DFT results

Calculations on triclinic ordered BaGaTa<sub>0.5</sub>Nb<sub>0.5</sub>O<sub>5</sub> (space group P-1, No. 2) (-1.2% (001) biaxial strain) with DFT (PBEsol) yield a total (electronic + ionic) dielectric constant of 31.0.